compound & case & functional & remark & result \\
\hline
pristine RuAl(110) & surface Al atom (bonded to 8 Ru and 6 Al; 2.1 Å below the surface's top heavy atom; one of 8 alike) & RPBE ΔSCF on r²SCAN+rVV10 geometries & its lab check passed, but had no case like this & Al 2p3/2 core-level shift with respect to the substrate line 0.07 eV \\
bare (100)-oriented silicon surface with asymmetric dimers in a primitive (2×2) pattern & surface Si atom (bonded to 3 Si, and to O of the adsorbate; 0.5 Å below the adsorbate-free surface's top heavy atom) beside intact adsorbed H2O2, adsorbed at a surface density of 0.85 × 10¹⁴ per cm² & r²SCAN+rVV10 & at best metastable, as a reacted form is lower & minimum bond distance r$_{min}$(Si–Si) 2.35 angstrom; maximum Si–Si bond length 2.39 angstrom; d(Si–O_ads) 1.92 angstrom \\
SiPh(OMe)3 adsorbed on hydroxylated α-Al2O3(0001), with 15.3 bridging OH per nm² & intact molecule, surface coverage 0.73 nm^-2 & rev-vdW-DF2//r²SCAN+rVV10 & not checked against measurements & electronic adsorption energy ΔE$_{ads}$, exothermic negative -1.01 eV \\
SiCO glass without hydrogen (carbon content 9 at.%, represented by Si$_{42}$C$_{10}$O$_{64}$) & one Xe atom, saddle-point configuration at one model cell's migration bottleneck, inside a ring containing 10 Si, 1 C and 9 O, centre 2 Å from the nearest atom of the guest-free glass, minimum guest–host distance 2.75 Å (Xe–O) & r²SCAN+rVV10 & the glass is a bond-switching model & highest harmonic frequency of the guest (host atoms fixed) 160 cm^-1; rigid-host harmonic frequency ω of guest mode 2 (in descending order of frequency) 60 cm^-1 \\
Si-substituted GaN (P63mc, Ga-site dopant fraction 6.25%, dopant concentration 2.7×10²¹ cm⁻³) & neutral dopants arranged periodically, fixed undoped r2SCAN cell, without spin-orbit interaction & HSE06 on r²SCAN geometries & not checked against measurements & Fermi energy measured from the bottom of the conduction band in the dopant-free host with as many added electrons and a uniform neutralizing background 1.992 eV \\
the reaction SiCl* + H* → HCl* + Si* on Si-terminated C54-TiSi2(111) & - & optB88-vdW//rev-vdW-DF2 & not checked against measurements; the surface itself rearranges & ΔE$_{rxn}$ (species adsorbed separately) 1.03 eV \\
a-GaZnO (Ga:Zn = 1:5) & Zn atom (bonded to 4 O; 3.20 Å from the defect) at an O vacancy holding two H (charge 0; as two H on metals; the missing O was bonded to 2 Ga and 1 Zn; nearest metals Ga at 1.7 Å, Zn at 1.9 Å, Ga at 2.9 Å, Zn at 3.4 Å and Zn at 3.6 Å) & r2SCAN & not checked against measurements; a learned potential made the glass; includes a lasting rearrangement of the glass; with the core hole its sign may differ & Zn 1s BE shift (initial state only) vs. mean Zn BE of the defect-free film -0.42 eV; initial-state Zn 1s core-level binding energy shift relative to the same atom in the defect-free structure -0.43 eV \\
single gas-phase pair of neutral B and N atoms & pair energy minus the sum of the isolated-atom energies, lowest state found & scalar-relativistic MP2 & not checked against measurements; less sure, as one determinant describes the pair poorly & interatomic potential energy U(r) at r = 0.15 Å 1517.0 eV; interatomic potential energy U(r) at r = 1.1 Å -2.615 eV \\